Within a mean-field microkinetic model on optB88-vdW//rev-vdW-DF2 (worse than guessing on published processes), thermal ALD of CoSi₂ on Co/Si-terminated CoSi₂(110) using Co(CH₂CHCH₂)(CO)₃, SiH₄ and H₂ in sequence (doses: 10 Pa for 2 s then 100 Pa for 10 s then 100 Pa for 10 s, with 5 s purges) (remark: this model missed its lab check; the model has no sink for the precursor's carbon, so any that stays limits growth; no growth of CoSi2; that may be false, as this functional puts deposition too far uphill; not yet steady) is found to have a net Co growth per cycle (100 °C) of 0.00 atoms/nm² and a net Si growth per cycle (100 °C) of 0.00 atoms/nm².